At the SevenNet-0 (machine-learned potential) level, GaAlBi2 in P-4m2 shows a volume of 33.6 Å³ per atom.
At the rev-vdW-DF2 level, intermetallic CoAgAl in I4mm, tetragonal (under uniaxial strain of -1.6% in the [001] direction) shows a calculated band gap of 0.00 eV.
At the PBE level, NaLiNb2O6 in R3 (at 3 GPa) shows a volume of 11.4 Å³ per atom.
According to MACE-MPA-0 (machine-learned potential), the cobalt ruthenium silicide CoRu₂Si₆ in Immm, orthorhombic has a formation energy of -0.40 eV per atom.